At the r2SCAN+rVV10 level, a single W adatom on the Al_0.75Ag_0.25 top layer of Al(111) (remark: this method missed its lab check on metal adatoms; a lower site may have been missed; functionals disagree on its spin; the added element's arrangement is assumed; one such structure, met by chance) shows an adsorption energy referenced to the free atom, for the incorporated or reconstructed state of -7.279 eV.